Simulation summary

LAK on r2SCAN geometries run on low-density non-crystalline InGaZnO4 (mass density 4.75 g/cm³), O atom (bonded to 2 In and 1 Ga; 3.60 Å from the defect) at an O vacancy holding one H (charge -1; as H on metal; the missing O was bonded to 3 In; nearest metals In at 2.0 Å, In at 2.6 Å, In at 2.9 Å, Zn at 3.1 Å and In at 3.6 Å) (remark: such values missed their lab check; a learned potential made the glass; metals trap two of the electrons, and in HSE06 such forms are almost never as stable as charge +1) finished: C_Q (e²qQ/h) of ¹⁷O = 4.08 MHz